Simulation summary

A surface Al atom (bonded to 3 Al, and to 2 F of the adsorbate; 1.3 Å above the adsorbate-free surface's top heavy atom) beside the adsorbed product of the step MoF6 → MoF5* + F* on bare Al(111) (coverage 0.91 per nm²) was studied in r²SCAN+rVV10 (remark: the product may have lower forms), where its shortest Al–Al bond length equals 2.67 Å, its d_max(Al–Al) equals 2.99 Å, its shortest Al–F bond length to the adsorbate equals 1.76 Å and its distance from Al to its farthest bonded F neighbour in the adsorbate equals 1.82 Å.